{"formula": "Sc3HfN4", "sg": "Pm-3m", "case": "spin-orbit: if heavy", "xc": "the Boltzmann equation for a metal (on r2SCAN's electron-phonon coupling, with PBEsol's spin-orbit correction)", "ρ_ph(300 K) [μΩ cm]": 11.31, "phonon-limited resistivity at 300 K along the most conductive direction (r2SCAN, with any spin-orbit correction) [μΩ cm]": 11.31, "maximum-to-minimum directional resistivity ratio from r2SCAN with any spin-orbit coupling correction": 1.00, "electronic mean free path ℓ at T = 300 K from r²SCAN, with any spin–orbit coupling correction included [nm]": 16.4, "Drude relaxation time at 300 K (r2SCAN, with any spin-orbit correction) [fs]": 16.9, "line resistivity at 8 nm linewidth and 300 K (square cross-section, r2SCAN with any spin-orbit coupling correction) [μΩ cm]": 25.4}
{"formula": "Ni2InAs", "sg": "Pmmn", "case": "spin-orbit: if heavy", "xc": "phonons alone in r2SCAN, at 300 K", "ρ_ph(300 K) [μΩ cm]": 16.49, "electronic mean free path ℓ at T = 300 K from r²SCAN, with any spin–orbit coupling correction included [nm]": 7.1}
{"formula": "Cu6Zn2Al", "sg": "Immm", "case": "spin-orbit: if heavy", "xc": "phonons alone in r2SCAN, at 300 K", "ρ_ph(300 K) [μΩ cm]": 3.84, "electronic mean free path ℓ at T = 300 K from r²SCAN, with any spin–orbit coupling correction included [nm]": 20.5}
{"formula": "Ti3BeB5", "sg": "P-62m", "case": "spin-orbit: if heavy", "xc": "phonons alone in r2SCAN, at 300 K", "ρ_ph(300 K) [μΩ cm]": 7.93, "electronic mean free path ℓ at T = 300 K from r²SCAN, with any spin–orbit coupling correction included [nm]": 19.2}